Computed values

r2SCAN+U predicts that Ti2WO6 in P-421m has a calculated density of 6.38 g/cc and a DOS at E_F of 0.015 per eV per atom.

r2SCAN+rVV10 gives copper gold tantalum selenide (CuAuTa2Se5) in Pm a largest atom-resolved magnetic moment of 0.15 Bohr magnetons, a saturation magnetic polarisation J_s of 0.00 T, a magnitude of the spin polarisation of the Fermi-level density of states of 0.00 % and a lowest energy among non-FM spin configurations, referenced to FM of -5 meV per magnetic atom.

DFT-r2SCAN gives GdFeO3-type SRO(2 1 0) surface a workfunction of 4.2 eV. In the lab, SrRuO3 (perovskite, Pnma) shows a work function of 5.2 eV.

r2SCAN+rVV10 gives gallium niobium tungsten sulfide (GaNbWS5) in P-1 an atomic volume of 18 Å^3/atom.